Calculated properties

RbBa2TaO5 (space group Immm), -1.6% biaxial strain in the (010) plane by DFT-r2SCAN → cell volume per atom 17.4 A^3/atom